DFT results

| crystal | space group | system | functional | calculated largest gap near E<sub>F</sub> [eV] | calculated highest occupied to lowest unoccupied eigenvalue gap [eV] |
|---|---|---|---|---|---|
| Fr3K2AgSb2 | R-3m | Te substituting for Sb, 1 in 8 | HSE06 hybrid DFT | 1.012 | 0.000 |
| triclinic Re<sub>2</sub>SeTe<sub>3</sub> | No. 2 | neutral interstitial Se, 36-atom cell | PBE0 | 1.425 | 1.425 |
| β-distrontium silicate | P2<sub>1</sub>/c | - | rSCAN | 5.335 | 5.335 |
| tetragonal InGaPSb | P-4m2 | - | r2SCAN0 | 1.207 | 1.207 |